{"compound": "Y2WO6", "space_group": "P42/mnm", "method": "DFT (r2SCAN)", "shear modulus G [GPa]": 73, "Young's modulus [GPa]": 191}
{"compound": "CdI2-type SiS2", "space_group": "P-3m1", "method": "r2SCAN+rVV10", "shear modulus G [GPa]": 32, "Young's modulus [GPa]": 79}
{"compound": "Sc2Mn3Al", "space_group": "C2", "method": "DFT (r2SCAN)", "shear modulus G [GPa]": 59, "Young's modulus [GPa]": 138}
{"compound": "AgMgGaTe3", "space_group": "Cm", "method": "DFT (r2SCAN)", "shear modulus G [GPa]": 15, "Young's modulus [GPa]": 40}
{"compound": "W2Si", "space_group": "Fddd", "method": "DFT (r2SCAN)", "shear modulus G [GPa]": 162, "Young's modulus [GPa]": 412}
{"compound": "Mn4Fe2Ga3", "space_group": "C2/m", "method": "DFT (r2SCAN)", "shear modulus G [GPa]": 66, "Young's modulus [GPa]": 167}
{"compound": "RaSrNBr", "space_group": "R-3m", "method": "r2SCAN+rVV10", "shear modulus G [GPa]": 24, "Young's modulus [GPa]": 62}
{"compound": "C3H8S2", "space_group": "P21/c", "method": "r2SCAN+D4", "shear modulus G [GPa]": 5, "Young's modulus [GPa]": 13}
{"compound": "Nb3GaSi", "space_group": "Cmmm", "method": "DFT (r2SCAN)", "shear modulus G [GPa]": 116, "Young's modulus [GPa]": 289}
{"compound": "ordered Hf0.5Ti1.5C", "space_group": "P-3m1", "method": "DFT (r2SCAN)", "shear modulus G [GPa]": 51, "Young's modulus [GPa]": 137}
{"compound": "Na2CN2", "space_group": "C2/m", "method": "DFT (r2SCAN)", "shear modulus G [GPa]": 24, "Young's modulus [GPa]": 62}
{"compound": "HfCoGe", "space_group": "Pnma", "method": "DFT (r2SCAN)", "shear modulus G [GPa]": 78, "Young's modulus [GPa]": 202}